derived from AMSET without the carriers' screening of phonons (r²SCAN's bands fitted to HSE06's, with spin-orbit coupling), and from the phonons' Boltzmann equation (r²SCAN+rVV10) gives ordered CdTe0.75S0.25 in Pmm2 a ZT_max (n-type, T = 600 K, κph scaled from 300 K) of 0.158.
perturbation theory (r²SCAN+U) predicts that La2Mo3O12 in C2/c has a high-frequency dielectric constant used as input to AMSET of 3.8.
r2SCAN meta-GGA gives Ta2NbB2 in P4/mbm a density of 12.57 g cm⁻³, a ΔE vs. competing phases of 6 meV atom⁻¹, an energy of cohesion of 7.67 eV/atom and a DOS at EF of 0.24 per eV per atom.
r2SCAN meta-GGA gives the (0 1 0) surface of KBa3Bi4O12 in Pmm2 a work function of 4.19 eV.
linear response in r²SCAN gives TbNiGa in Pnma an electron-phonon interaction constant λ of 0.581.
r2SCAN meta-GGA gives AgAlTe2 in I-42d a shear modulus of 17 GPa and an E-modulus of 47 GPa.
Boltzmann equation in r²SCAN predicts that ordered Mg0.4Cd0.6Te0.2S0.8 in I-4m2 has an off-diagonal fraction κOD/κL at room temperature (BTE, r2SCAN) of 2.20 %, a max-to-min anisotropy ratio of the phonon thermal conductivity at room temperature from r²SCAN BTE calculations of 2.55, a r2SCAN BTE phonon thermal conductivity κph in the direction of poorest heat conduction at room temperature of 2.24 W/m-K, a mean ratio of phonon line width to phonon frequency at room temperature (DFT-BTE, r2SCAN) of 1.76 % and a κl,avg (300 K, phonon BTE, r2SCAN) of 4.54 W/m-K.
Meep, on r²SCAN predicts that Ho3AsS2 in Immm has a 365 nm extinction ratio as a wire-grid polarizer of 10.7 dB and a wire grid polarizer transmission (365 nm) of 75 %.
r²SCAN, with independent particles gives TiV3 in P4/nmm a k_film(248 nm) of 3.37 and a real part of the film's complex refractive index at 248 nm of 0.99.
r2SCAN meta-GGA gives ScInSe2 in R-3m an electronic contribution to the dielectric constant of 10.78.
Boltzmann equation in the hybrid HSE06+D3 predicts that Ge2Te3 in P-31m (remark: without scattering by electrons) has a max-to-min anisotropy ratio of the phonon thermal conductivity at room temperature from HSE06 BTE calculations of 1.40, a smallest eigenvalue of κ_lat (HSE06, phonon BTE, T = 300 K) of 1.53 W/m-K and a κl,avg (HSE06, T = 300 K) of 1.93 W/m-K.
Boltzmann equation in r²SCAN gives ZnO in F-43m an off-diagonal fraction κOD/κL at room temperature (BTE, r2SCAN) of 0.50 %, a max-to-min anisotropy ratio of the phonon thermal conductivity at room temperature from r²SCAN BTE calculations of 1.00, a r2SCAN BTE phonon thermal conductivity κph in the direction of poorest heat conduction at room temperature of 53.18 W/m-K, a mean ratio of phonon line width to phonon frequency at room temperature (DFT-BTE, r2SCAN) of 0.72 % and a κl,avg at room temperature (r²SCAN) of 53.2 W/m-K. Measurements on ZnO (P63mc) find a thermal conductivity of 0.6 W/(cm K), or 60 W/(m K).
r²SCAN+U gives YbVO3 in P-1 a largest local moment of 1.41 μB, a net magnetization of 0.21 T and a magnitude of the spin polarization at the Fermi level of 100 %. When YbVO3 (distorted perovskite, Pnma) is measured, the ordered moment is 1.2 μB (for V, 4.2 K, neutron diffraction).
r2SCAN meta-GGA gives Sc3CdN in Pm-3m an atomic volume of 17.7 A^3/atom.
r²SCAN+rVV10 predicts that the (110) surface of Ag2Te3 in Fdd2 (remark: perhaps lowered by a distortion) has an E_surf of 0.26 J m-2.
an optimally tuned hybrid (PBE-based, with a spin-orbit correction) gives tausonite (SrTiO3) a calculated difference between the minimum direct gap and the fundamental gap with the optimally tuned hybrid functional of 0.34 eV.
r²SCAN+rVV10 gives the (2 2 -1) surface of Cu2InS3 in Cc an E_surf of 0.75 J m-2.
r2SCAN meta-GGA predicts that In3Te2S2 in C2/m has a total magnetic moment per atom of 0.00 μB per atom.
r2SCAN meta-GGA gives Y2CrO6 in I-42m a ΔEf of -3.00 eV/atom.
r2SCAN meta-GGA predicts that ordered Mg0.125Zn0.875Se in C2 has an atomic volume of 23.1 A^3/atom.
r2SCAN meta-GGA predicts that Zr4GeTe3 in Pm-3m has a shear modulus of 39 GPa and an E-modulus of 104 GPa.
r2SCAN meta-GGA predicts that Ba2LaMn3O7 in Pmmm (remark: the magnetic order is undecided) has a total magnetic moment per atom of 0.00 μB per atom.
HSE06 hybrid DFT gives chalcopyrite CuAlSe2 a calculated Eg^dir of 2.28 eV, a calculated electronic band gap Eg with SOC included of 2.24 eV, a density of 4.70 g cm⁻³ and a ΔE vs. competing phases of -77 meV atom⁻¹. Experiment gives it a band gap of 2.67 eV (chalcopyrite, 298 K), a band gap of 2.7 eV and a density of 4.7 g/cm³ (chalcopyrite).
r2SCAN meta-GGA gives the (100) surface of ErCd4 in Imma a work function of 3.92 eV.